Holes in Li8N2Te in I41md was studied in HSE06 + spin-orbit coupling, where its Seebeck coefficient at 600 K (doping 1e+18 per cm³) equals 682 μV/K, its Seebeck coefficient at 600 K (doping 1e+19 per cm³) equals 484 μV/K, its Seebeck coefficient at 600 K (doping 1e+20 per cm³) equals 290 μV/K and its Seebeck coefficient at 600 K (doping 1e+21 per cm³) equals 125 μV/K.

Conduction electrons in monoclinic Al2Cu2STe3 in #5 was studied in r2SCAN + spin-orbit coupling, where its Seebeck coefficient at 600 K (doping 1e+18 per cm³) equals -426 μV/K, its Seebeck coefficient at 600 K (doping 1e+19 per cm³) equals -240 μV/K, its Seebeck coefficient at 600 K (doping 1e+20 per cm³) equals -132 μV/K and its Seebeck coefficient at 600 K (doping 1e+21 per cm³) equals -77 μV/K.